## rhombohedral Ga2BiYO6 (space group #146)
MACE-MPA-0 (machine-learned potential) results
shear modulus (VRH average): 54.96 GPa
aggregate Young's modulus Y (VRH): 143.5 GPa
highest Gamma-point phonon wavenumber of the calculated cell: 618.0 cm⁻¹
energy relative to the composition-weighted average of BiGaO3 and YGaO3 in their R3c forms: 10.52 meV per atom
ν_VRH: 0.305
polycrystalline longitudinal sound velocity: 5.201 km s⁻¹

## B2 AlCo (space group Pm-3m)
PET-MAD-S 1.6 (machine-learned potential) results
shear modulus (VRH average): 143.5 GPa
aggregate Young's modulus Y (VRH): 331.9 GPa
stiffness matrix element C11: 321.3 GPa
stiffness matrix element C12: 80.88 GPa
stiffness matrix element C44: 161.5 GPa
ν_VRH: 0.157
experiment: Young's modulus 294 GPa (B2)

## rhombohedral Ga2In5N7 (space group #160)
GFN1-xTB (tight binding) results
shear modulus (VRH average): 34.32 GPa
aggregate Young's modulus Y (VRH): 90.31 GPa
stiffness matrix element C11: 128.0 GPa
stiffness matrix element C12: 57.52 GPa
stiffness matrix element C13: 55.46 GPa
stiffness matrix element C33: 143.2 GPa

## monoclinic Sb6STe8 (space group #12)
PET-OMat-S+D3(BJ) (machine-learned potential) results
shear modulus (VRH average): 15.12 GPa
aggregate Young's modulus Y (VRH): 37.90 GPa
ν_VRH: 0.253

## triclinic Al4Sc4InYN10 (space group #2)
PET-OMAD-S (machine-learned potential) results
shear modulus (VRH average): 135.4 GPa
aggregate Young's modulus Y (VRH): 329.5 GPa
highest Gamma-point phonon wavenumber of the calculated cell: 678.5 cm⁻¹
energy relative to the composition-weighted average of YSc2Al2N5 and InSc2Al2N5 in their C2/m forms: -1.163 meV per atom

## rhombohedral Al2BiLaO6 (space group #146)
MACE-MPA-0 (machine-learned potential) results
shear modulus (VRH average): 91.13 GPa
aggregate Young's modulus Y (VRH): 228.4 GPa
highest Gamma-point phonon wavenumber of the calculated cell: 704.9 cm⁻¹
energy relative to the composition-weighted average of BiAlO3 and LaAlO3 in their R3c forms: 12.17 meV per atom
ν_VRH: 0.253
polycrystalline longitudinal sound velocity: 6.155 km s⁻¹

## orthorhombic MoSeTe (space group #51)
PET-OMAD-S+D3(BJ) (machine-learned potential) results
shear modulus (VRH average): 42.25 GPa
aggregate Young's modulus Y (VRH): 105.1 GPa
ν_VRH: 0.244

## Li2Ga2AlGe (space group P1)
PET-OMat-S (machine-learned potential) results
shear modulus (VRH average): 21.16 GPa
aggregate Young's modulus Y (VRH): 55.36 GPa
ν_VRH: 0.308
polycrystalline longitudinal sound velocity: 4.409 km s⁻¹
aggregate shear-wave velocity VS: 2.323 km s⁻¹
Debye temperature from elastic wave velocities: 295.9 K

## monoclinic Ta2LuYO8 (space group #3)
SevenNet-l3i5 (machine-learned potential) results
shear modulus (VRH average): 46.81 GPa
aggregate Young's modulus Y (VRH): 117.1 GPa
highest Gamma-point phonon wavenumber of the calculated cell: 791.5 cm⁻¹
energy relative to the composition-weighted average of YTaO4 and LuTaO4 in their P2/c forms: 3.983 meV per atom
ν_VRH: 0.251
polycrystalline longitudinal sound velocity: 4.133 km s⁻¹

## ScInGa2Al4P8 (space group Pm)
GFN1-xTB (tight binding) results
shear modulus (VRH average): 26.52 GPa
aggregate Young's modulus Y (VRH): 70.47 GPa
highest Gamma-point phonon wavenumber of the calculated cell: 449.3 cm⁻¹
energy relative to the composition-weighted average of InGaAl2P4 and ScGaAl2P4 in their Pm forms: -22.46 meV per atom
ν_VRH: 0.329
polycrystalline longitudinal sound velocity: 5.803 km s⁻¹

## In3Ga9Te2SeS9 (space group P31m)
MACE-MPA-0+D3(BJ) (machine-learned potential) results
shear modulus (VRH average): 19.56 GPa
aggregate Young's modulus Y (VRH): 48.73 GPa
highest Gamma-point phonon wavenumber of the calculated cell: 315.3 cm⁻¹
energy relative to the composition-weighted average of InGa3SeS3 and InGa3TeS3 in their P3m1 forms: -2.007 meV per atom

## Pd3Ni3Ge2Si (space group Pm)
PET-OMat-S (machine-learned potential) results
shear modulus (VRH average): 45.63 GPa
aggregate Young's modulus Y (VRH): 125.0 GPa
highest Gamma-point phonon wavenumber of the calculated cell: 374.4 cm⁻¹
ν_VRH: 0.369
polycrystalline longitudinal sound velocity: 4.921 km s⁻¹
aggregate shear-wave velocity VS: 2.240 km s⁻¹